DFT results

Formula; Symmetry; System; Theory; Remark; Substitution energy E_sub [eV]
Mg5Zn2O7; C2/m; In atom occupying a Zn lattice site, 1 in 6; PET-OMat-S+D3(BJ) (machine-learned potential); -; 2.01
RbLi2H3; P-3m1; Mg atom occupying a Li lattice site, 1 in 8; PET-OMat-S+D3(BJ) (machine-learned potential); -; 0.61
FeCu4Al5; P4/mmm; Ni atom occupying a Fe lattice site, 1 in 4; PET-OMat-S (machine-learned potential); -; -0.32
Sn2Si5Ge7; Cm; Ga atom occupying a Si lattice site (site 3 of 5), 1 in 15; AM05; doubtful: it includes the strain energy of another functional's geometry; -0.34
TaNb2CN2; P3m1; Sn atom occupying a Nb lattice site (next to 3 C and 3 N), 1 in 8; revTPSS; doubtful: it includes the strain energy of another functional's geometry; 4.71
Ce2YO3; P-3m1; Hf atom occupying an Y lattice site, 1 in 4; r²SCAN; -; 1.51
4H-Ge; P63/mmc; As at a substitutional site (site 1 of 2), 1 in 32; r²SCAN; doubtful: it includes the strain energy of another functional's geometry; 0.44
ordered AlSb0.5As0.5; P-4m2; P atom occupying an As lattice site, 1 in 8; AM05; doubtful: it includes the strain energy of another functional's geometry; -0.11
TiN; -; Hf atom occupying a Ti lattice site, 1 in 16; LAK; doubtful: it includes the strain energy of another functional's geometry; 0.09
gamma-CuI; F-43m; Te atom occupying an I lattice site, 1 in 16; PBE; -; 0.44
ordered Sn0.5Si0.5O2; C2221; Al atom occupying a Sn lattice site, 1 in 4; PET-OMat-S (machine-learned potential); -; -2.22
ordered W0.5Mo0.5Te2; P21/m; Se atom occupying a Te lattice site (site 3 of 4), 1 in 16; PBE+D3(BJ); -; -0.59
WMoS3Te; P3m1; Sb atom occupying a W lattice site (next to 3 S and 3 Te), 1 in 6; SevenNet-0+D3(BJ) (machine-learned potential); -; 2.23
FeSi-type RuSi; -; Fe atom occupying a Ru lattice site, 1 in 32; PBEsol; doubtful: it includes the strain energy of another functional's geometry; 0.32
Ge11Si; P1; As substituting for Ge (site 7 of 11), 1 in 22; PET-MAD-S 1.6 (machine-learned potential); -; 0.41
TaWS3Se; P3m1; As substituting for Se, 1 in 4; rev-vdW-DF2; -; 1.59